DFT results

tetragonal Mn₂IrO₆ (P4̄2₁m) was studied in r2SCAN+U, where its total magnetic moment per atom equals 0.00 μB per atom. Within r2SCAN+rVV10, the (11-20) surface of InPa2S6 (P-3) is found to have a workfunction of 5.84 eV. rhombohedral NaCa₃RuO₆ (R3̄c) was studied in DFT (r2SCAN), where its bulk modulus B_0 equals 113 GPa. Ge5C2F2 (Cmcm) was studied in r2SCAN+rVV10, where its total magnetic moment per atom equals 0.00 μB per atom. Within DFT (r2SCAN), hexagonal Hf₃SbAs₂ (101̄2) (P6₃/mmc) is found to have a γ_surf of 1.06 J m⁻². orthorhombic Ni₅Ga₂P (Pbam) was studied in the RPA on formation and cohesion (on r2SCAN's orbitals), where its RPA formation energy equals -0.36 eV per atom and its atomisation energy per atom within the random phase approximation (RPA) equals 4.12 eV per atom. Within r2SCAN+rVV10, monoclinic Cu₂Mo₂S₅ (C2/m) is found to have a V/N of 16.6 A^3/atom. monoclinic Ti₄Te₅ (P2₁/m) was studied in r2SCAN+rVV10 (remark: the magnetic order is undecided), where its total magnetic moment per atom equals 0.22 μB per atom. Within DFT (r2SCAN), the (11-3) surface of Ni3CoO4 (R-3m) is found to have a γ_surf of 1.09 J m⁻². The (112) surface of WPt3 (I4/mmm) was studied in DFT (r2SCAN), where its γ_surf equals 2.05 J m⁻². Within r2SCAN+rVV10, Tl2PoTe3 (P-3m1) is found to have a bulk modulus B_0 of 28 GPa. hexagonal Ti₂Cu₃Al (P6₃/mmc) was studied in DFT (r2SCAN), where its bulk modulus B_0 equals 140 GPa. Within DFT (r2SCAN), orthorhombic Ni₂Au (Immm) (remark: the magnetic order is undecided) is found to have a total magnetic moment per atom of 0.00 μB per atom. orthorhombic LiTa₃N₄ (111) (Pmma) was studied in DFT (r2SCAN), where its γ_surf equals 2.35 J m⁻². Within DFT (r2SCAN), orthorhombic Cr₃BeP₂ (Pmc2₁) is found to have a total magnetic moment per atom of 0.00 μB per atom. Within a learned potential, on a structure that the potential relaxed and DFT didn't, tetragonal Sc₄FeSi (P4/nmm) is found to have a mean atomic volume of the structure optimised with a machine-learned potential and not with DFT of 20.21 A^3/atom, a MLFF formation energy E_form of the MLFF-optimised structure without DFT re-optimisation of -0.244 eV per atom and a machine-learned force field energy above the hull of competing phases (MLFF-optimised geometry, not optimised by DFT) of 157 meV/atom.